First-principles data

Calculations on BaPt4Zn9 (I4/mcm, No. 140) with r2SCAN meta-GGA yield an absorption cross section per particle volume (C_abs/V) for a small sphere immersed in water, 400 to 700 nm of 23 μm²/μm³ and an absorption cross section per particle volume (C_abs/V) for a small sphere immersed in water, 700 to 1350 nm of 3.6 μm²/μm³.

Calculations on Ag6Al5Zn (C2/m, No. 12) with r2SCAN meta-GGA yield an absorption cross section per particle volume (C_abs/V) for a small sphere immersed in water, 400 to 700 nm of 11 μm²/μm³ and an absorption cross section per particle volume (C_abs/V) for a small sphere immersed in water, 700 to 1350 nm of 3.1 μm²/μm³.